DFT results

| Formula | Symmetry | experiment | Theory | Result |
|---|---|---|---|---|
| SmRuGe | P4/nmm | - | r²SCAN | density 8.71 g/cm³; energy above competing phases 33 meV/atom; states at Fermi level 0.70 per eV per atom |
| ZnAg2SiS4 | I-4, tetragonal | ZnAg2SiS4 (monoclinic, Pc): density = 4.366 g/cm³ (calculated from X-ray cell) | r²SCAN | density 4.37 g/cm³; energy above competing phases -16 meV/atom; cohesive energy 3.58 eV/atom |
| In24CoSi11S36 | P1, triclinic | - | r²SCAN+rVV10 | density 3.96 g/cm³; energy above competing phases 119 meV/atom; cohesive energy 3.78 eV/atom |
| La5SrSe8 | I-4, tetragonal | - | r²SCAN+rVV10 | density 6.26 g/cm³; energy above competing phases 5 meV/atom; cohesive energy 5.55 eV/atom; states at Fermi level 0.60 per eV per atom |
| ScGeSe | P4/nmm, tetragonal | - | r²SCAN+rVV10 | density 5.61 g/cm³; energy above competing phases 117 meV/atom; cohesive energy 4.86 eV/atom; states at Fermi level 0.36 per eV per atom |
| Ag2Eu3 | P4/mbm, tetragonal | - | r²SCAN | density 7.26 g/cm³; energy above competing phases 2 meV/atom; cohesive energy 2.71 eV/atom; states at Fermi level 0.84 per eV per atom |
| C6O3N6 | P21, monoclinic | - | r²SCAN+rVV10 | density 1.81 g/cm³; energy above competing phases 736 meV/atom; cohesive energy 5.27 eV/atom |
| VO5As | P21/c, monoclinic | - | r²SCAN | density 4.01 g/cm³; energy above competing phases 7 meV/atom; cohesive energy 4.96 eV/atom |
| Fe6Si2B | P-62m, hexagonal | - | r²SCAN | density 6.94 g/cm³; energy above competing phases -21 meV/atom; cohesive energy 5.10 eV/atom; states at Fermi level 0.36 per eV per atom |
| W2O5 | Cmmm, orthorhombic | - | r²SCAN | density 8.06 g/cm³; energy above competing phases 68 meV/atom; cohesive energy 6.49 eV/atom; states at Fermi level 0.16 per eV per atom |
| Al4ZnAs4Se | R3m, rhombohedral | - | r²SCAN | density 4.01 g/cm³; energy above competing phases 3 meV/atom; cohesive energy 3.65 eV/atom |
| Mg2Pd5Cd | Pbam | - | r²SCAN | density 9.12 g/cm³; energy above competing phases 2 meV/atom; cohesive energy 3.68 eV/atom; states at Fermi level 0.34 per eV per atom |